First-principles data

bare Si0.5Ge0.5(100), with buckled dimers (p(2×2)), Zn atom (in C2H5Zn; bonded to C, and to Ge of the surface) of reacted ZnEt2 (split into C2H5Zn (on Ge) and C2H5 (on Si)), coverage 0.82 per nm² by HSE06 ΔSCF on r²SCAN+rVV10 geometries (remark: its lab check passed, but had no case like this; one random arrangement of the alloy; its calibration, in a metal, may not carry over; other products may be lower) → core-level Zn 2p3/2 binding energy (from the vacuum level of the adsorbate-free surface, calibrated to one measured line) 1027.49 eV
a Ga vacancy with added 2 H near the interface of SiO2 on the polar faces of GaN, 3.3 Å into the GaN from interface 1, the Ga face, (0001), of GaN against SiO2 by HSE06 (remark: one site in one model; not checked against measurements) → binding energy (positive if bound) relative to 2 separate atoms of interstitial H 4.8 Å into the GaN (Fermi level at mid-gap of GaN) 7.03 eV, binding energy (positive if bound) relative to 2 separate atoms of interstitial H 4.8 Å into the GaN (Fermi level at the CBM of GaN) 6.16 eV
zircon-type HfSiO$_{4}$, B-H pair (B$_\text{Si}$–H$_\text{i}$), charge -1, spin 1/2, about C1 symmetry, nucleus: Si with 4 O at 1.65 to 1.69 Å, 2.49 Å from the atom with the most spin by PBEsol on HSE06 geometries (remark: this charge is never the stable one; the isotropic part lacks core polarization) → isotropic ²⁹Si hyperfine coupling a -113 MHz, axial ²⁹Si hyperfine coupling b (A∥ = a + 2b) -14.4 MHz
(101) face of α-cristobalite (SiO$_{2}$) bearing 4.9 single silanols (≡Si–OH) per square nanometre, reaction O-H* + BF3 → O-BF2* + HF (first ligand exchange), cell area 1.63 nm² by rev-vdW-DF2//r²SCAN+rVV10 (remark: r2SCAN+rVV10 missed its lab check on barriers) → activation barrier (from the adsorbed state) 0.57 eV, transition-state energy (relative to the separated reactants) -0.01 eV, reverse barrier (from the adsorbed products) 0.52 eV, overall barrier (largest rise from any state to a later one, desorption included) 0.59 eV
reaction Ir(EtCp)(cod)* → Ir(EtCp)* + cod* on Ir(111) precovered with 3.7 NH per nm², 1.61 nm² cell, cod: 1,5-cyclooctadiene by RPBE//rev-vdW-DF2 (remark: the layer has a lower arrangement that the search missed; the search may have missed a lower arrangement of the layer; only an estimate, as no saddle converged; DFT didn't follow the whole path) → energy of the transition state relative to the gas-phase reactant 3.61 eV
amorphous-phase AlOF, ligand transfer F* + SiCl3(CH3) → Cl* + SiFCl2(CH3), which hands Cl to a top Al atom (originally bonded to 4 F and 2 O), 1.39 nm² supercell by HSE06-D3(BJ)//r²SCAN+rVV10 (remark: r2SCAN+rVV10 missed its lab check on barriers; one site of one small amorphous model; the barrier may be largely the molecule's release from another site; the starting site has a lower form) → activation barrier (from the adsorbed state) 1.18 eV, transition-state energy (relative to the separated reactants) 0.41 eV, reverse barrier (from the adsorbed products) 1.50 eV, overall barrier (largest rise from any state to a later one, desorption included) 1.18 eV
a Si vacancy near the interface of Al2O3 on 4H-SiC(0001), 3.3 Å into the 4H-SiC from interface 1, the Si face, (0001), of 4H-SiC against Al2O3, at a site bonded to 4 C by r2SCAN (remark: one site in one model; the same calculation in HSE06 missed its lab check) → transition level above valence band of 4H-SiC (-1/-2) 1.85 eV, transition level above valence band of 4H-SiC (-2/-3) 2.38 eV
β-Si$_{3}$N$_{4}$(10-10) with surface group densities of 4.5 nm⁻² for NH$_{2}$ and 4.5 nm⁻² for NH, etch step (*N)3SiF + HF(g) + NH3(g) → (*N)2SiF2 + *NH + NH3(g) (HF breaking the Si-N back bond, with NH3 as the proton's relay), cell area 1.32 nm² by rev-vdW-DF2//r²SCAN+rVV10 (remark: not checked against measurements) → co-adsorption energy of both molecules before reaction (negative if bound) -1.43 eV, reaction energy (from the separated reactants to the separated products) -0.30 eV, reaction energy (from the separated reactants to the separated products, at the best site found) -0.61 eV, reaction energy (from the separated reactants to the adsorbed products, before desorption) -0.73 eV
homogeneous gas-phase protolytic reaction between SiCl$_{3}$CH$_{3}$ and HCl producing SiCl$_{4}$ and CH$_{4}$ by PW6B95-D3(BJ)//ωB97X-D3(BJ) (remark: the same calculation in ωB97M-V missed its lab check on activation energies) → activation enthalpy at 298 K (from separated reactants, singlet path) 204.6 kJ/mol
amorphous multicomponent oxide with In, Ga and Zn cations in a mole ratio of 3:2:1, O atom (bonded to 1 In, 1 Ga and 2 Zn; 2.70 Å from the defect) at interstitial H (charge -1; as a hydroxyl; nearest metals Zn at 2.4 Å, Zn at 2.6 Å, Ga at 2.7 Å, In at 2.7 Å and In at 3.0 Å) by LAK on r²SCAN geometries (remark: such values missed their lab check; a learned potential made the glass; metals trap two of the electrons, and in HSE06 such forms are almost never as stable as charge +1; includes a lasting rearrangement of the glass) → quadrupole coupling C_Q of ¹⁷O 2.00 MHz
H-terminated Si(100)-(2×1) (one H per dimer atom) after addition of 3.4 HCl per nm², recoil ejection of Cl from the surface, kick along the outward normal to the Cl atom, which has 1 Cl-Si bond to the surface and is outermost, 1.18 nm² cell at 0 K, one trajectory after a recoil of 4.685 eV, the departing fragment being the kicked atoms with any ligands that hung on them, less any that have broken away by r²SCAN molecular dynamics → force pulling the departing fragment back (at 10.31 fs) 2.06 eV/Å, force pulling the departing fragment back (at 22.53 fs) 2.52 eV/Å, force pulling the departing fragment back (at 37.93 fs) 2.62 eV/Å, force pulling the departing fragment back (at 59.93 fs) 2.77 eV/Å, force pulling the departing fragment back (at 136.93 fs) 1.52 eV/Å
amorphous In-Ga-Zn oxide (In:Ga:Zn = 1:2:1), Ga atom (bonded to 4 O; 3.72 Å from the defect) at an O vacancy holding one H (charge +1; as H on metal; the missing O was bonded to 1 In, 1 Ga and 1 Zn; nearest metals Ga at 1.8 Å, Zn at 2.3 Å, In at 2.6 Å, Ga at 3.2 Å and Zn at 3.3 Å) by LAK on r²SCAN geometries (remark: such values missed their lab check; a learned potential made the glass; the sign means little, as η is near 1) → quadrupole coupling C_Q of ⁷¹Ga 26.3 MHz
silicon dangling bond back-bonded to three silicon atoms near the interface of HfO$_{2}$ with Si(001), 0.7 Å into the Si from interface 2, the lower (001) face of Si against HfO2, total charge -1, reaction: Si-H → H in one of that atom's back bonds by r²SCAN + harmonic transition-state theory (remark: one path at one site in one model; a carrier stays in the bands, so the reacting atoms have another charge; only H's modes are counted; no tunnelling; the same calculation in HSE06 missed its lab check) → kinetic isotope effect on the forward rate, hydrogen over deuterium (at 125 °C) 1.5, kinetic isotope effect on the forward rate, hydrogen over deuterium (at 400 °C) 1.4, kinetic isotope effect on the reverse rate, hydrogen over deuterium (at 125 °C) 1.5, kinetic isotope effect on the reverse rate, hydrogen over deuterium (at 400 °C) 1.4
product complex of the gas-phase ligand exchange Ti(CH3)Cl3 + Al(N(CH3)2)3 → Ti(N(CH3)2)Cl3 + Al(N(CH3)2)2(CH3), calculated as a singlet by PW6B95-D3(BJ)//ωB97X-D3(BJ) (remark: not checked against measurements) → enthalpy at 298 K relative to the separated reactants -188.5 kJ/mol
gaseous SiEt2, name: diethylsilicon by G0W0@ωB97X-D3(BJ)//ωB97X-D3(BJ) → binding energy of occupied level 1 (counted from the highest, with levels of like energy grouped) 8.2 eV, binding energy of occupied level 2 (counted from the highest, with levels of like energy grouped) 10.3 eV, binding energy of occupied level 3 (counted from the highest, with levels of like energy grouped) 12.4 eV, binding energy of occupied level 4 (counted from the highest, with levels of like energy grouped) 12.8 eV, binding energy of occupied level 5 (counted from the highest, with levels of like energy grouped) 13.1 eV, binding energy of occupied level 6 (counted from the highest, with levels of like energy grouped) 13.8 eV
melt-quenched amorphous InGaZnO$_{4}$ (quench rate 270 K/ps), Zn atom (neighbours O at 1.93, 2.01 and 2.02 Å; H at 1.65 Å; nearest metal Zn at 2.98 Å; 1.65 Å from the defect) at an O vacancy with one H 4.0 Å away (charge +1; as H on metal; the missing O was bonded to 1 In and 2 Zn; the metals nearest to the vacant site are Zn at 1.8 Å, In at 2.2 Å, Zn at 2.3 Å, In at 2.8 Å and Ga at 3.1 Å) by r2SCAN (remark: not checked against measurements; a learned potential made the glass; includes a lasting rearrangement of the glass; without the cell's charged background, about 0.2 eV higher per unit of positive charge; with the core hole its sign may differ) → initial-state Zn 1s binding-energy shift (relative to its element's mean in the defect-free film) 0.64 eV, initial-state Zn 1s binding-energy shift (relative to the same atom without the defect) 0.31 eV
WSi$_{2}$ (space group I4/mmm), diffusion of interstitial Ge by optB86b-vdW on r²SCAN geometries (remark: not checked against measurements) → migration barrier (within the (001) plane) 2.10 eV, migration barrier (in all three dimensions) 2.76 eV
ordered Mg$_{0.5}$Zn$_{0.5}$O (space group Pmc2$_{1}$), Ir dopant on a Mg site (IrMg), ordered alloy, under the most favorable growth conditions for the defect, Δμ_Ir = 0 eV and Δμ_Mg = -4.52 eV relative to the elemental phases by r²SCAN with HSE06 band edges (remark: the host itself is unstable; the chemical potentials are unsure; the defect may not keep this charge in a larger cell; not checked against measurements) → formation energy with Fermi level at valence band top (charge -2) 11.59 eV
SiO$_{2}$/strained-Si$_{0.75}$Ge$_{0.25}$(001) (in-plane lattice constant of Si), O atom (bonded to 2 Si at 1.64 to 1.66 Å with an angle of 161°; 2.6 Å from the defect's centre; 2.9 Å into the amorphous SiO2 from the interface) at an O vacancy (charge 0; 2.2 Å into the amorphous SiO2 from the interface) in a stack by PBEsol ΔSCF on HSE06 geometries (remark: atoms' shifts narrowly missed their lab check; one small model of the interface; the alloy is an ordered stand-in) → core-level O 1s binding-energy shift (relative to the mean line inside the amorphous SiO2 without the defect) -0.24 eV, initial-state part of the O 1s shift (relative to the mean line inside the amorphous SiO2 without the defect) 0.22 eV, final-state (screening) part of the O 1s shift (relative to the mean line inside the amorphous SiO2 without the defect) -0.46 eV
gaseous WI5, name: tungsten pentaiodide by binary-encounter-Bethe (BEB) theory on G0W0 levels//ωB97X-D3(BJ) (remark: not checked against measurements) → total electron-impact ionization cross section at 10 eV 1.53 Å², total electron-impact ionization cross section at 12 eV 5.17 Å², total electron-impact ionization cross section at 15 eV 12.2 Å², total electron-impact ionization cross section at 20 eV 20.8 Å², total electron-impact ionization cross section at 30 eV 30.1 Å², total electron-impact ionization cross section at 50 eV 34.6 Å²
zinc-blende InP, Be-P pair (BeIn–PIn), ground-state structure at each charge state q by r2SCAN → relaxation volume (charge +1, Fermi level at the valence band top) -38.5 Å³, relaxation volume (charge +1, Fermi level at the conduction band bottom) -24.8 Å³, slope of the formation energy with tensile biaxial strain in the (001) plane (charge +1, Fermi level at the valence band top, minimum over orientations) 147 meV/%, slope of the formation energy with tensile biaxial strain in the (001) plane (charge +1, Fermi level at the valence band top, maximum over orientations) 153 meV/%, slope of the formation energy with tensile strain under uniaxial stress along [110] (charge +1, Fermi level at the valence band top, minimum over orientations) 69 meV/%, slope of the formation energy with tensile strain under uniaxial stress along [110] (charge +1, Fermi level at the valence band top, maximum over orientations) 80 meV/%
amorphous multicomponent oxide with In, Ga and Zn cations in a mole ratio of 3:1:2, Ga atom (bonded to 4 O; 3.76 Å from the defect) at two interstitial H from a split H2 (charge 0; as one H on metal and a hydroxyl; the metals nearest to either H are Zn at 1.6 Å, Zn at 1.9 Å, Ga at 2.3 Å, Zn at 2.5 Å and In at 2.7 Å) by HSE06 on r²SCAN geometries (remark: such values missed their lab check; a learned potential made the glass; includes a lasting rearrangement of the glass) → quadrupole coupling C_Q of ⁷¹Ga -15.9 MHz
reaction of Br2 with AlCl2(AsH2)(H2O) in water to give AsH2Br and AlBrCl2(H2O), undissociated solutes at 1 mol L⁻¹ in pure water, no explicit solvent molecules by ωB97M-V/SMD//B3LYP-D4 (remark: checked against only a few measurements) → Gibbs energy of reaction at 25 °C -250.9 kJ/mol, electronic energy of reaction -249.6 kJ/mol
perovskite BaTiO$_{3}$ with 1 La and 1 Li both substituting for Ba per 8 formula units, most stable configuration found, fully relaxed (zero stress), space group P4mm, a ≤ b ≤ c in pseudocubic setting, single domain, clamped, 0 K by r²SCAN+rVV10 with PBEsol's Born charges and ε∞ (remark: this method missed its lab check; the cell is polar, so this may be a frozen ferroelectric's response) → permittivity between fields of ±1 MV/cm (along b) 187, polarization induced by 1 MV/cm (along b) 16.47 μC/cm², energy density stored at 1 MV/cm (along b) 5.06 J/cm³